First-principles data

crystal & symmetry & method & result \\
\hline
TaVMoO$_6$ & P$\bar{3}$1c, #163 & r2SCAN+U & V quadrupolar coupling constant C$_Q$ (absolute value) 9.69 MHz; highest nuclear quadrupole resonance frequency of vanadium 2.08 MHz; electric field gradient V$_{zz}$ at Mo 14.3 ×10²¹ V/m²; asymmetry parameter of the electric field gradient at Mo 0.00; Mo quadrupolar coupling constant C$_Q$ (absolute value) 7.61 MHz; highest nuclear quadrupole resonance frequency of molybdenum 2.28 MHz \\
CaNi$_2$TeO$_6$ & R3, #146 & r2SCAN+U & electric field gradient V$_{zz}$ at Ca 1.76 ×10²¹ V/m²; asymmetry parameter of the electric field gradient at Ca 0.00; Ca quadrupolar coupling constant C$_Q$ (absolute value) 1.74 MHz; highest nuclear quadrupole resonance frequency of calcium 0.373 MHz; electric field gradient V$_{zz}$ at Te 0.59 ×10²¹ V/m²; asymmetry parameter of the electric field gradient at Te 0.00 \\
Gd$_2$V$_2$O$_7$ & P$\bar{1}$, #2 & r2SCAN+U & hole effective mass at 4° from the c axis 4.9 m_0; m$_h$* (9° from a*) 12 m_0; hole mass 6° off the (010) normal 17 m_0 \\
Li$_5$SiN$_3$ & C2/c, #15 & r2SCAN shifted to the HSE06 gap & index of refraction at 589 nm approximately perpendicular to the bc-plane 2.06; principal refractive index at 589 nm (axis inclined 6° to c) 2.08; refractive index n along [010] at λ = 589 nm 2.08 \\